Simulation summary

r2SCAN ΔSCF on r2SCAN+rVV10 geometries run on OH-terminated amorphous HfO2 (6.7 OH nm⁻²), surface Hf atom (bonded to 6 O, and to N of the adsorbate; 3.0 Å below the adsorbate-free surface's top heavy atom) beside the adsorbed product of the step O-H* + Hf(NMe2)4 → O-Hf(NMe2)3* + HNMe2, surface coverage 0.84 nm⁻² (remark: its lab check passed, but had no case like this; one small patch, and a learned potential made the glass; its calibration, in a metal, may not carry over; the product may have lower forms; less sure for a transition metal in a compound) finished: core-level Hf 4f7/2 binding energy (from the vacuum level of the adsorbate-free surface, calibrated to one measured line) = 21.04 eV